Computed values

We ran RPBE//rev-vdW-DF2 on OCH(O)NCHO* dissociation to OCHNCHO* + O* at the (111) surface of copper and found that its forward activation barrier from the adsorbed reactant is 0.34 eV.
When the reaction Mo(NH)(CO)4* → Mo(CO)4* + NH* on Mo/N-terminated β-Mo2N(001) is calculated with r2SCAN+rVV10//rev-vdW-DF2 (remark: the same calculation in rev-vdW-DF2 missed its lab check), the forward activation barrier from the adsorbed reactant is 0.68 eV.
We ran RPBE//rev-vdW-DF2 on dissociation of adsorbed cyclo[C(CH2CH3)CH2CH2CH2CH] into cyclo[C(CH2CH3)CH2CH2CHCH]* and H* on Rh(111) (remark: the reactant is unbound in this method, so this means little) and found that its forward activation barrier from the adsorbed reactant is 0.47 eV.
When CNH2(ads) → CNH(ads) + H(ads) on Si-terminated Mo3Si(110) is calculated with rev-vdW-DF2 (remark: this method missed its lab check), the forward activation barrier from the adsorbed reactant is 1.12 eV.
When the reaction acac* → CH3C(CH)O* + CH3CO* on Mo(110) (acac: acetylacetonate) is calculated with optB88-vdW//rev-vdW-DF2 (remark: the same calculation in rev-vdW-DF2 missed its lab check), the forward activation barrier from the adsorbed reactant is 0.49 eV.
When iodine loss from adsorbed SiH2I (SiH2I* → SiH2* + I*) on the Mo/Si-terminated (110) slab of tetragonal MoSi2 is calculated with r2SCAN+rVV10//rev-vdW-DF2 (remark: the same calculation in rev-vdW-DF2 missed its lab check), the forward activation barrier from the adsorbed reactant is 0.33 eV.
When the cleavage of adsorbed CH3CCH into adsorbed CH3CC and one H adatom on the Si-terminated (021) face of TiSi2 in the C49 structure (lattice constants ordered a < c < b) is calculated with optB88-vdW//rev-vdW-DF2 (remark: the same calculation in rev-vdW-DF2 missed its lab check), the forward activation barrier from the adsorbed reactant is 0.52 eV and the apparent activation energy relative to the gas-phase reactant is -1.66 eV.
When CHCHCHC(ads) → CHCHCC(ads) + H(ads) on Al-terminated Al3Ti(110) is calculated with rev-vdW-DF2 (remark: this method missed its lab check), the forward activation barrier from the adsorbed reactant is 0.96 eV.
When the elementary step Ta(HF)NF2(ad) → TaNF2(ad) + HF(ad) on ε-TaN(10-11) terminated by N atoms is calculated with optB88-vdW//rev-vdW-DF2 (remark: the same calculation in rev-vdW-DF2 missed its lab check; freeing the products takes more than this barrier; a reactant or product has no intact minimum; further bonds break past the saddle), the forward activation barrier from the adsorbed reactant is 0.10 eV.
When Ta(CH3)2(ads) → Ta(CH2)(CH3)(ads) + H(ads) on Al-terminated Al3Ta(110) is calculated with r2SCAN+rVV10//rev-vdW-DF2 (remark: the same calculation in rev-vdW-DF2 missed its lab check; the barrier may be too low, as DFT didn't follow the whole path), the forward activation barrier from the adsorbed reactant is 0.59 eV.
We ran optB88-vdW//rev-vdW-DF2 on the reaction SiCl3F(a) → SiCl3(a) + F(a) on IrSi(011), Si termination, b < a < c axis convention (remark: the same calculation in rev-vdW-DF2 missed its lab check; the path may rise further; only an estimate, as no saddle converged; further bonds break past the saddle) and found that its forward activation barrier from the adsorbed reactant is 0.90 eV and its apparent activation energy relative to the gas-phase reactant is 0.37 eV.
We ran rev-vdW-DF2 on breakdown of W(C2H5)F3 already adsorbed on tungsten (110) into WF3* and C2H5* (remark: this method missed its lab check) and found that its forward activation barrier from the adsorbed reactant is 0.53 eV.
We ran rev-vdW-DF2 on the reaction CH3C* → CH3* + C* on Ru(10-15) (remark: this method missed its lab check) and found that its forward activation barrier from the adsorbed reactant is 1.09 eV.
We ran r2SCAN+rVV10//rev-vdW-DF2 on the reaction cyclo[CCCCHCHCH]* → CCHCHCHCC* on Si-terminated tetragonal WSi2(112) (remark: the same calculation in rev-vdW-DF2 missed its lab check; the barrier may be too low, as DFT didn't follow the whole path) and found that its forward activation barrier from the adsorbed reactant is 3.08 eV.
When the reaction CH2CC* → CHCC* + H* on Si-terminated TaSi2(10-12) is calculated with rev-vdW-DF2 (remark: this method missed its lab check), the forward activation barrier from the adsorbed reactant is 0.70 eV.
We ran RPBE//rev-vdW-DF2 on cyclo[CH(SiH2)CHCHCHCH](ads) → C5H5(ads) + SiH2(ads) over Si-terminated NbSi2 (10-12) and found that its forward activation barrier from the adsorbed reactant is 0.86 eV.
When the decomposition of surface-bound Al(C2H5)F2 to surface-bound AlF2 and C2H5 on aluminum-terminated RuAl(100) is calculated with r2SCAN+rVV10//rev-vdW-DF2 (remark: the same calculation in rev-vdW-DF2 missed its lab check), the forward activation barrier from the adsorbed reactant is 1.61 eV and the apparent activation energy relative to the gas-phase reactant is -1.20 eV.
We ran rev-vdW-DF2 on SiI3OC(CH3)(CHC(CH3)(O))* → SiI2OC(CH3)(CHC(CH3)(O))* + I* on Ni/Si-terminated NiSi(111) (remark: this method missed its lab check; a lower, chelated state may have been missed; the barrier may be too low, as DFT didn't follow the whole path) and found that its forward activation barrier from the adsorbed reactant is 0.06 eV.
When NH3* dissociation to NH2* + H* on F/Ir(111) with 7.8 F atoms/nm² (1.03 nm² surface supercell) is calculated with rev-vdW-DF2 (remark: this method missed its lab check on clean surfaces' barriers), the forward activation barrier from the adsorbed reactant is 2.12 eV, the reverse barrier height, Eb,rev, from products at infinite separation on the surface is 0.92 eV and the TS energy shift, covered minus clean surface, gas-referenced is -0.62 eV.
When scission of Ni(CH2CHCH2)2* into Ni(CH2CHCH2)(CH2CCH2)* and H* on the (100) face of the δ phase of Ni2Si terminated by Ni (axes b < a < c) is calculated with RPBE//rev-vdW-DF2, the forward activation barrier from the adsorbed reactant is 0.94 eV and the apparent activation energy relative to the gas-phase reactant is -0.24 eV.
We ran r2SCAN+rVV10//rev-vdW-DF2 on the reaction Al(N(CH3)3)* → Al* + N(CH3)3* on Al/Ir-terminated IrAl(110) (remark: the same calculation in rev-vdW-DF2 missed its lab check) and found that its forward activation barrier from the adsorbed reactant is 1.42 eV.
We ran r2SCAN+rVV10//rev-vdW-DF2 on loss of one H atom from adsorbed CH3C(CH2)CH3 to the surface, forming CH3C(CH2)CH2* and H*, on Al-terminated CuAl2(001) (θ phase) (remark: the same calculation in rev-vdW-DF2 missed its lab check) and found that its forward activation barrier from the adsorbed reactant is 1.31 eV and its apparent activation energy relative to the gas-phase reactant is 0.17 eV.
When CHCHCHCHCHCH* dissociation to CHCHCHCHCHC* + H* at the (111) surface of nickel is calculated with r2SCAN+rVV10//rev-vdW-DF2 (remark: the same calculation in rev-vdW-DF2 missed its lab check), the forward activation barrier from the adsorbed reactant is 0.62 eV.
When the surface dissociation step (CH3)2NNH2* + * → CH3N(CH3)NH* + H* on Hf/N-terminated HfN(100) is calculated with r2SCAN+rVV10//rev-vdW-DF2 (remark: the same calculation in rev-vdW-DF2 missed its lab check; the program warned about an electronic state; the barrier may be too low, as DFT didn't follow the whole path), the forward activation barrier from the adsorbed reactant is 0.58 eV and the apparent activation energy relative to the gas-phase reactant is -1.04 eV.